When tetragonal intermetallic HfZrRuZn in #139 is calculated with PBEsol, the shear modulus (Hill average) is 63.69 GPa, the Young's modulus (Hill average) is 168.0 GPa, the elastic constant C11 is 260.4 GPa, the elastic constant C12 is 105.0 GPa, the elastic constant C13 is 121.0 GPa and the elastic constant C33 is 188.0 GPa. We ran PBEsol on tetragonal BiIn4Sb2Se in #121 (under biaxial strain of +2% in the (100) plane, other dimensions fixed) (remark: without LO-TO splitting) and found that its top optical phonon is 157 cm-1. We ran LDA on trigonal ordered Ta1.5Nb0.5HfC3 in #156 and found that its density of states within about 0.4 eV of the Fermi level is 0.291 states/eV per atom. When monoclinic ordered Sc2Se1.5S0.5Te in #5 (biaxial ε_∥ = +1%, (010) plane) is calculated with r²SCAN, the energy relative to the unstrained cell is 2.038 meV/atom and the mean in-plane stress, positive in tension is 1.213 GPa. When CaWO4 in I41/a (-3% uniaxial strain along [001]) is calculated with DD-RSH-CAM, the calculated smallest direct gap is 7.454 eV. When trigonal GaIn5S3Se3 in #156 (biaxial ε_∥ = +2.25%, (0001) plane) is calculated with r2SCAN+D3(BJ), the lowest optical phonon at the zone centre (negative if imaginary) is 16.55 cm⁻¹. When tetragonal ordered Mg0.8Cd0.2S in #119 is calculated with LDA, the mean electron mass is 0.24 m_e. When cubic manganese germanide (Mn3Ge) in #225 is calculated with HSE06, the lowest optical phonon at the zone centre (negative if imaginary) is 139.8 cm⁻¹.